Calculated properties

r2SCAN predicts that normal spinel MgIn<sub>2</sub>S<sub>4</sub> has a modulus of rigidity of 28 GPa and a Young's modulus (Y) of 73 GPa. r2SCAN predicts that monoclinic FeCo<sub>4</sub>Ge (C2/m, #12) has a modulus of rigidity of 89 GPa and a Young's modulus (Y) of 230 GPa. r2SCAN gives orthorhombic Tb<sub>2</sub>MgS<sub>4</sub> (Pca2<sub>1</sub>, #29) a modulus of rigidity of 41 GPa and a Young's modulus (Y) of 105 GPa. r2SCAN predicts that tetragonal LaFe<sub>2</sub>Ge<sub>2</sub> (I4/mmm, #139) has a modulus of rigidity of 46 GPa and a Young's modulus (Y) of 120 GPa. r2SCAN gives orthorhombic AcMnN<sub>2</sub> (Cmce, #64) a modulus of rigidity of 54 GPa and a Young's modulus (Y) of 140 GPa. r2SCAN+U predicts that monoclinic FeP<sub>2</sub>O<sub>7</sub> (P2<sub>1</sub>, #4) has a modulus of rigidity of 30 GPa and a Young's modulus (Y) of 78 GPa. r2SCAN+rVV10 gives monoclinic Fe<sub>2</sub>Te<sub>3</sub> (C2/m, #12) a modulus of rigidity of 25 GPa and a Young's modulus (Y) of 64 GPa. r2SCAN predicts that Ca2Mn2C3 (C2/m) has a modulus of rigidity of 43 GPa and a Young's modulus (Y) of 112 GPa.